First-principles data

MnZnO2 (space group Pmc21, #26), -3% biaxial strain in the (001) plane, other dimensions held; DFT (PBE); largest single-site spin moment (m_max) 4.342 μ_B; elastic strain energy 20.96 meV/atom; mean in-plane normal stress in the tension-positive convention -8.753 GPa
brannerite-type manganese metavanadate, -3% biaxial strain in the (010) plane, other dimensions held; DFT (PBEsol); largest single-site spin moment (m_max) 4.001 μ_B; mean in-plane normal stress in the tension-positive convention -7.757 GPa